monoclinic Sc₂Fe₂RuAl (C2/m), (11-2)-oriented surface; r2SCAN meta-GGA; work function 3.8 eV
tetragonal SrPbIn₂Ge₈N₁₄ (P-4); r2SCAN meta-GGA; net magnetization 0.0 μB/atom
tetragonal LiInSn₂N₄ (I-42m); HSE06 hybrid DFT; computed min. direct gap 1.46 eV; computed Eg^SOC 1.46 eV; mass per unit volume 6.08 g/cm3; decomposition energy (negative if stable) 130 meV atom⁻¹
GeNb2Te4 (P-1); the study of doping limits (r2SCAN+rVV10, against HSE06's band edges); p-type Fermi level limit above Ev -1.13 eV; EC − EF at the n-type doping limit -0.68 eV
CsY3HfZr4N9 (P3m1); r2SCAN+rVV10; atomic volume 14 Å3/atom
tetragonal Ra₉Sn₄O₁₆(O₂) (P4/m); r2SCAN meta-GGA; net magnetization 0.0 μB/atom
monoclinic ordered Li₃Rh₂Pd₂Pt₂Ge₁.₅Si₁.₅ (C2/m); r2SCAN+rVV10; mass per unit volume 10.57 g/cm3; decomposition energy (negative if stable) 27 meV atom⁻¹; crystal binding energy relative to isolated atoms 4.93 eV per atom; electronic density of states at the Fermi level N(EF) 0.22 per eV per atom
monoclinic Ca₂Ag₂Bi₂Ge₂(OH)₂Se₇ (P2₁/m), (001)-oriented surface; r2SCAN+rVV10; surface energy σ 0.2 J/m^2
monoclinic niobia (Nb₂O₅) (P2₁/c); r2SCAN meta-GGA; mass per unit volume 4.80 g/cm3; decomposition energy (negative if stable) 35 meV atom⁻¹; crystal binding energy relative to isolated atoms 6.72 eV per atom; vs observed: Nb2O5 (phase not stated): density 4.46 g/cm³, cohesive energy 6.79 eV per atom
orthorhombic Zr₂AlSi₃ (Amm2); r2SCAN meta-GGA; bulk elastic modulus 126 GPa
Sc2ZrW2ReOs2 (R-3m); r2SCAN meta-GGA; E_f -0.3 eV per atom
trigonal germanium ditelluride (GeTe₂) (P-3m1); r2SCAN+rVV10; E_f 0.1 eV per atom
SbB3O6 (R3); r2SCAN+rVV10; energy gain on self-trapping of an excess electron 1.67 eV; self-trapped electron level depth 3.93 eV; EST (electron localised on a metal or metalloid) 1.67 eV
K2PtP2 (Cmcm); the study of doping limits (r2SCAN+rVV10, against HSE06's band edges); p-type Fermi level limit above Ev -0.73 eV
cubic Pt₂Sn₂GeTe₂ (F-43m); r2SCAN+rVV10; atomic volume 26 Å3/atom
orthorhombic GdAlTiO₅ (Pbam); r2SCAN+U; modulus of rigidity 91 GPa; E 234 GPa
cubic Y₂Ir (Fm-3m); r2SCAN meta-GGA; net magnetization 0.0 μB/atom
orthorhombic Re₉Al₈Si₁₀ (Pmm2), point defect Hᵢ; r2SCAN meta-GGA; E_bind (single H interstitial) -1.63 eV; excess volume of the cell with one added H atom over the pristine cell 3.6 Å³; change in total magnetic moment of the cell on adding one H atom 0.00 μB
orthorhombic NiPtSi₂ (Pmc2₁); r2SCAN meta-GGA; bulk elastic modulus 186 GPa
Ga2HfSe4 (R3m); r2SCAN meta-GGA; net magnetization 0.0 μB/atom
orthorhombic Al₂Te₂S (Imm2); HSE06 hybrid DFT; computed band gap Eg 3.1 eV
orthorhombic AcRhSi₃ (Cmcm); r2SCAN meta-GGA; net magnetization 0.0 μB/atom
tetragonal ScHfN₂ (P4/nmm), (001)-oriented surface, sites: 1; RPA, on RPBE's structures; E_ads^RPA(CO) -0.48 eV
orthorhombic ordered Ta₀.₂₅Nb₀.₇₅C (Cmmm); r2SCAN meta-GGA; mass per unit volume 9.39 g/cm3; decomposition energy (negative if stable) 13 meV atom⁻¹; crystal binding energy relative to isolated atoms 7.87 eV per atom; electronic density of states at the Fermi level N(EF) 0.33 per eV per atom